DFT results

| Formula | Space group | Method | Result |
|---|---|---|---|
| monoclinic Tl3IBrF | P21/m, #11 | r²SCAN+rVV10 | electron effective mass me* along the b direction 0.36 m0; electron effective mass in a direction tilted 20 degrees from the c axis 0.66 m0; effective electron mass at 20° to the a* axis 1.1 m0 |
| trigonal sodium magnesium sulfide Na14Mg2S9 | P-3, #147 | r2SCAN | me* (∥ ab) 0.33 m0; effective mass of electrons along the crystallographic c axis 0.34 m0 |
| wurtzite-stannite copper cadmium germanium sulfide | Pmn21, #31 | r2SCAN | effective mass of electrons along the crystallographic c axis 0.16 m0; a-axis electron effective mass 0.18 m0; electron effective mass me* along the b direction 0.18 m0 |
| triclinic C12H21N2NaS | P-1, #2 | r²SCAN+rVV10 | [101]-direction electron mass 11 m0; electron effective mass me* at 30° from a 42 m0 |
| ilmenite-type cobalt titanate | - | r²SCAN+U | me* (∥ ab) 5.3 m0; effective mass of electrons along the crystallographic c axis 9.3 m0 |
| monoclinic lithium iron niobium oxide Li4FeNbO6 | C2, #5 | r²SCAN+U | electron effective mass me* along the b direction 9.3 m0; a-axis electron effective mass 17 m0; effective electron mass along c* 21 m0 |
| tetragonal barium nickel fluoride Ba2NiF6 | I4/mmm, #139 | r²SCAN+U | me* (∥ ab) 4.2 m0 |
| monoclinic strontium cerium uranium oxide Sr2CeUO6 | P21/c, #14 | r²SCAN+U | electron effective mass in a direction tilted 16 degrees from the c axis 2.0 m0; electron effective mass me* along the b direction 2.7 m0; effective electron mass at 16° to the a* axis 3.0 m0 |
| monoclinic SrAg2GeSe2S2 | C2, #5 | r2SCAN | electron effective mass me* along the b direction 0.19 m0; electron effective mass in a direction tilted 4 degrees from the c axis 0.28 m0; effective electron mass at 4° to the a* axis 0.42 m0 |
| orthorhombic K5HCl4 | Immm, #71 | r²SCAN+rVV10 | a-axis electron effective mass 0.56 m0; electron effective mass me* along the b direction 0.56 m0; effective mass of electrons along the crystallographic c axis 1.6 m0 |
| rhombohedral LaSbO3 | R3m, #160 | r2SCAN | me* (∥ ab) 0.87 m0; effective mass of electrons along the crystallographic c axis 0.70 m0 |
| monoclinic MnO(PO4) | C2/c, #15 | r²SCAN+U | [101]-direction electron mass 1.3 m0; [10−1]-direction electron mass 17 m0; electron effective mass me* along the b direction 50 m0 |
| tetragonal silver cadmium aluminum sulfide AgCd2AlS4 | I-42m, #121 | r2SCAN | me* (∥ ab) 0.22 m0; effective mass of electrons along the crystallographic c axis 0.21 m0 |
| orthorhombic ordered Cs0.75K0.25F | Cmmm, #65 | r2SCAN | effective mass of electrons along the crystallographic c axis 0.48 m0; electron effective mass me* along the b direction 0.51 m0; a-axis electron effective mass 0.52 m0 |
| triclinic C7H7KO6S | P-1, #2 | r²SCAN+rVV10 | electron effective mass me* at 9° from a 3.7 m0; effective electron mass at 19° to the b* axis 12 m0; effective electron mass at 12° to the ab-plane normal 20 m0 |
| tetragonal potassium mercury chloride K3Hg2Cl7 | I4/mmm, #139 | r²SCAN+rVV10 | me* (∥ ab) 0.34 m0; effective mass of electrons along the crystallographic c axis 2.0 m0 |
| rhombohedral potassium cerium actinium sulfide K4CeAc3S8 | R-3m, #166 | r²SCAN+rVV10 | me* (∥ ab) 10 m0 |
| monoclinic thallium iron plutonium oxide Tl2FePu3O12 | C2/m, #12 | r2SCAN | effective electron mass at 20° to the ab-plane normal 3.6 m0; electron effective mass me* along the b direction 5.8 m0; electron effective mass me* at 20° from a 13 m0 |
| CuPtIrS4 | Imma | r2SCAN | effective mass of electrons along the crystallographic c axis 0.24 m0; electron effective mass me* along the b direction 0.29 m0; a-axis electron effective mass 0.41 m0 |
| tetragonal magnesium titanium oxide MgTi2O4 | I41/a, #88 | r²SCAN+U | me* (∥ ab) 1.1 m0; effective mass of electrons along the crystallographic c axis 2.7 m0 |
| BiTiRuO6 | P312 | r2SCAN | me* (∥ ab) 2.8 m0; effective mass of electrons along the crystallographic c axis 2.7 m0 |
| triclinic C13H7ClF3NO2S | P-1, #2 | r²SCAN+rVV10 | electron effective mass along an axis tilted 2 degrees from [110] 2.4 m0 |
| monoclinic Tl2Cd2TeO6 | C2/m, #12 | r2SCAN | effective electron mass along c* 0.22 m0; electron effective mass me* along the b direction 0.30 m0; a-axis electron effective mass 0.32 m0 |
| rhombohedral manganese chromium tin oxide MnCr2SnO6 | R3, #146 | r²SCAN+U | me* (∥ ab) 1.6 m0; effective mass of electrons along the crystallographic c axis 2.1 m0 |
| triclinic C28H32O4S2 | P-1, #2 | r²SCAN+rVV10 | electron effective mass me* at 12° from a 2.3 m0; effective electron mass at 12° to the b* axis 11 m0 |
| trigonal cesium iron osmium oxide CsFeOsO6 | P312, #149 | r²SCAN+U | me* (∥ ab) 1.3 m0; effective mass of electrons along the crystallographic c axis 5.6 m0 |
| monoclinic C12H12N6O2 | P21/c, #14 | r²SCAN+rVV10 | electron effective mass me* at 8° from a 1.5 m0; effective electron mass at 8° to the ab-plane normal 4.5 m0; electron effective mass me* along the b direction 12 m0 |
| monoclinic C13H12BrF3O2 | P21, #4 | r²SCAN+rVV10 | electron effective mass me* at 13° from a 10 m0; electron effective mass me* along the b direction 12 m0; effective electron mass at 13° to the ab-plane normal 18 m0 |
| Zn2SnGeAs4 | I-4 | r2SCAN | me* (∥ ab) 0.041 m0; effective mass of electrons along the crystallographic c axis 0.043 m0 |
| monoclinic lithium scandium indium sulfide Li2ScInS4 | P2/m, #10 | r2SCAN | electron effective mass me* at 2° from a 0.26 m0; electron effective mass me* along the b direction 0.54 m0; effective electron mass at 2° to the ab-plane normal 10 m0 |
| monoclinic gadolinium rhodium bromide GdRhBr6 | C2, #5 | r²SCAN+rVV10 | electron effective mass along an axis tilted 7 degrees from [101] 0.90 m0; electron effective mass me* along the b direction 3.7 m0; electron effective mass along an axis tilted 7 degrees from [10−1] 14 m0 |
| triclinic C12H10N2S2Sn | P-1, #2 | r²SCAN+rVV10 | electron effective mass me* at 3° from a 2.3 m0; electron effective mass in a direction tilted 22 degrees from the c axis 10 m0; effective electron mass at 4° to the b* axis 32 m0 |